First-principles data

Calculations on interstitial H in amorphous InGaZnO4 of low density (5.53 g/cm³) (mean over 3 sites with 1 Ga around the site) with HSE06 hybrid DFT (remark: a learned potential made the glass; not checked against measurements; in r2SCAN it would probably ionise first at some sites) yield a lowest single-hop barrier (charge -1, H moves among the metals) of 0.97 eV.